Computed values

According to HSE06, Mo replacing Ti (Mo_Ti) in antiferrodistortive strontium titanate (charge 0, spin 1, about C4h symmetry, nucleus: Ti with 6 O at 1.88 to 1.99 Å, 3.9 Å from the atom with the most spin, mean of 2 alike) (remark: hardly checked against measurements for such a metal; much of the isotropic part may be the PAW potential's error; some of the distortion may be the host's own; the orbital term is left out, and may be large) has an A_iso(⁴⁷Ti) of 2.04 MHz.
At the HSE06 level, a C–Ti defect pair (C_O–Ti_Hf) in ordered Hf0.5Zr0.5O2 (Pc) (polar orthorhombic phase, Hf and Zr in alternate (001) planes, charge -1, spin 1/2, on the O site with 2 Hf and 1 Zr at a mean 2.11 Å, about C1 symmetry, nucleus: Ti with 1 C at 1.90 Å and 6 O at 2.06 to 2.42 Å, part of the defect, 1.9 Å from the atom with the most spin) (remark: transition-metal guests' couplings missed their lab check; this charge is never the stable one; much of the isotropic part may be the PAW potential's error; the orbital term is left out, and may be large) shows an A_iso(⁴⁷Ti) of 2.56 MHz.
According to DD-PBE0 on HSE06 geometries, a Ti–vacancy defect pair (Ti_Mg–V_O) in magnesium oxide (MgO) (Fm-3m) (charge +1, spin 1/2, about C2v symmetry, nucleus: Ti with 5 O at 2.01 to 2.13 Å, part of the defect and with the most spin) (remark: transition-metal guests' couplings missed their lab check; much of the isotropic part may be the PAW potential's error; the orbital term is left out, and may be large) has an A_iso(⁴⁷Ti) of 33.2 MHz.
At the r2SCAN on HSE06 geometries level, a Cl–Ti defect pair (Cl_C–Ti_Si) in 4H-silicon carbide (4H polytype, charge 0, spin 1/2, on the quasi-cubic site of C and the quasi-cubic site of Si, about Cs symmetry, nucleus: Ti with 4 C at 1.96 to 2.39 Å, 1 Cl at 2.41 Å and 1 Si at 2.64 Å, part of the defect and with the most spin) (remark: transition-metal guests' couplings missed their lab check; the ground state is unsure; much of the isotropic part may be the PAW potential's error; the orbital term is left out, and may be large; in a test radical the isotropic part was over 25% off the all-electron value) shows an A_iso(⁴⁷Ti) of 21.9 MHz.
At the r2SCAN on HSE06 geometries level, a N–N defect pair (N_O–N_O) in anatase titanium dioxide (I4_1/amd) (charge -1, spin 1/2, about C1 symmetry, nucleus: Ti with 2 N at 1.87 to 1.96 Å and 4 O at 1.96 to 2.04 Å, 1.96 Å from the atom with the most spin) (remark: this charge is never the stable one; in a test radical the isotropic part was over 25% off the all-electron value) shows an A_iso(⁴⁷Ti) of 6.57 MHz and a dipolar hyperfine constant T for ⁴⁷Ti (A∥ = a_iso + 2T) of -0.35 MHz.
At the HSE06 level, Ba on Hf's site next to Ti on Hf's site in monoclinic HfO2 (P21/c) (charge -1, spin 1/2, about C1 symmetry, nucleus: Ti with 6 O at 1.85 to 2.18 Å, part of the defect, 2.97 Å from the atom with the most spin) (remark: transition-metal guests' couplings missed their lab check; this charge is never the stable one) shows an A_iso(⁴⁷Ti) of 2.53 MHz and a dipolar hyperfine constant T for ⁴⁷Ti (A∥ = a_iso + 2T) of 0.26 MHz.
According to r2SCAN on HSE06 geometries, O on N's site next to Ti on Al's site in wurtzite AlN (P63mc) (charge +1, spin 1/2, about Cs symmetry, nucleus: Ti with 3 N at 1.94 to 2.07 Å and 1 O at 2.10 Å, part of the defect and with the most spin) (remark: transition-metal guests' couplings missed their lab check; much of the isotropic part may be the PAW potential's error; the orbital term is left out, and may be large; in a test radical the isotropic part was over 25% off the all-electron value) has an A_iso(⁴⁷Ti) of 26.1 MHz.
According to HSE06, a Ti–O defect pair (Ti_Ga–O_i) in monoclinic gallium oxide (charge 0, spin 1/2, on the Ga site with 6 O at a mean 2.00 Å, about C1 symmetry, nucleus: Ti with 7 O at 1.92 to 2.22 Å, part of the defect, 1.93 Å from the atom with the most spin) (remark: transition-metal guests' couplings missed their lab check; this charge is never the stable one) has an A_iso(⁴⁷Ti) of 5.80 MHz and a dipolar hyperfine constant T for ⁴⁷Ti (A∥ = a_iso + 2T) of -0.25 MHz.